{"compound": "O2 on the Re(0001) surface with 1/4 monolayer of preadsorbed oxygen", "method": "BEEF-vdW (Quantum ESPRESSO, free layers: 2, k points: 12, layers: 4)", "remark": "may be unconverged", "electron work function prior to the arrival of O2 [eV]": 5.36}
{"compound": "O2 on an adsorbate-free rhodium monolayer supported on the iridium (111) surface", "method": "HSE06 (VASP, layers: 4)", "remark": "may be unconverged", "electron work function prior to the arrival of O2 [eV]": 5.01}
{"compound": "O2 on the Os(0001) surface with 1/4 monolayer of preadsorbed oxygen", "method": "the mean of r2SCAN and BEEF-vdW", "remark": "may be unconverged", "electron work function prior to the arrival of O2 [eV]": 5.46}